amorphous indium gallium zinc oxide with an atomic ratio of In:Ga:Zn = 1:2:1, defect-free, melt-quenched sample 8 by HSE06 ΔSCF on r2SCAN geometries (remark: such values missed their lab check; a learned potential made the glass) => Δ(ΔBE) vs. crystalline In2O3 (mean O 1s BE minus mean In 3d BE) 0.20 eV, shift in the mean binding-energy separation (O 1s minus Ga 2p) with respect to crystalline β-Ga2O3 -0.25 eV, Δ(ΔBE) vs. crystalline ZnO (mean O 1s BE minus mean Zn 2p BE) -0.26 eV
amorphous InZnO_x (In/Zn = 2/1), defect-free, melt-quenched sample 5 by HSE06 ΔSCF on r2SCAN geometries (remark: such values missed their lab check; a learned potential made the glass) => Δ(ΔBE) vs. crystalline In2O3 (mean O 1s BE minus mean In 3d BE) -0.13 eV, Δ(ΔBE) vs. crystalline ZnO (mean O 1s BE minus mean Zn 2p BE) -0.57 eV